DFT results

Task: estimate the HSE06 result for the cubic MnRh2Ga (110) surface [Fm-3m, no. 225] (slab thickness = 8.4 Å).
Answer: density of states within about 0.2 eV of the Fermi level 0.221 states/eV per atom, spin polarisation near the Fermi level -37.89 % and largest spin moment on one atom 4.416 μB

Task: estimate the MS0 result for the (010) surface of Hf2TiN [Immm] (6.1 Å film).
Answer: density of states within about 0.2 eV of the Fermi level 0.695 states/eV per atom

Q: What does LDA give for tetragonal WRhPt [I4mm, no. 107]?
A: The density of states within about 0.2 eV of the Fermi level is 0.745 states/eV per atom and the mean Fermi velocity is 5.093 10⁵ m/s.

Q: What does r2SCAN+D3(BJ)-ATM give for hexagonal ZrCuGa [P-6m2, no. 187]?
A: The density of states within about 0.2 eV of the Fermi level is 0.282 states/eV per atom.

Q: What does HSE06 give for the rhombohedral Ba2Pt6GaAs (11-20) surface [R-3m, no. 166] (slab thickness = 13.4 Å)?
A: The density of states within about 0.2 eV of the Fermi level is 0.317 states/eV per atom.

Task: estimate the r2SCAN+rVV10 result for the (110) surface of La4AgAl [P4/mmm] (5.4 Å film).
Answer: density of states within about 0.2 eV of the Fermi level 1.021 states/eV per atom

Task: estimate the r²SCAN result for the trigonal MgAu2AgAl2 (10-10) surface [P-3m1, no. 164] (slab thickness = 15.5 Å).
Answer: density of states within about 0.2 eV of the Fermi level 0.323 states/eV per atom

Q: What does PBEsol give for the tetragonal InSn3Se4 (110) surface [P4/mmm, no. 123] (slab thickness = 14.8 Å) (remark: doubtful: the k-mesh, or the interpolation on it, may be too coarse)?
A: The density of states within about 0.2 eV of the Fermi level is 0.255 states/eV per atom.

Q: What does r²SCAN give for the tetragonal TaWAu (100) surface [P4/nmm, no. 129] (slab thickness = 4.9 Å)?
A: The density of states within about 0.2 eV of the Fermi level is 0.484 states/eV per atom.

Task: estimate the LDA result for Ba2PtCuZn6 [R-3m].
Answer: density of states within about 0.2 eV of the Fermi level 0.530 states/eV per atom

Task: estimate the HSE06 result for the tetragonal Ta4Rh5In (110) surface [P4/mmm, no. 123] (slab thickness = 8.1 Å).
Answer: density of states within about 0.2 eV of the Fermi level 0.618 states/eV per atom

Q: What does TM give for the cubic Ti2MoAu (110) surface [Fm-3m, no. 225] (slab thickness = 4.5 Å)?
A: The density of states within about 0.2 eV of the Fermi level is 1.050 states/eV per atom.

Q: What does PBEsol give for the tetragonal CrPt (101) surface [P4/mmm, no. 123] (slab thickness = 13.0 Å) (remark: not the ground state; doubtful)?
A: The density of states within about 0.2 eV of the Fermi level is 1.079 states/eV per atom.

Task: estimate the r2SCAN+rVV10 result for the tetragonal CoPt2 (100) surface [I4/mmm, no. 139] (slab thickness = 6.7 Å).
Answer: density of states within about 0.2 eV of the Fermi level 0.707 states/eV per atom, spin polarisation near the Fermi level -39.01 % and largest spin moment on one atom 2.313 μB

Q: What does PBEsol give for the (101) surface of Mn2FeB2 [P4/mbm] (7.7 Å film)?
A: The density of states within about 0.2 eV of the Fermi level is 0.803 states/eV per atom, the spin polarisation near the Fermi level is 15.56 % and the largest spin moment on one atom is 2.918 μB.

Q: What does PBEsol give for the rhombohedral Au4InGa2 (10-11) surface [R-3m, no. 166] (slab thickness = 3.6 Å)?
A: The density of states within about 0.2 eV of the Fermi level is 0.350 states/eV per atom.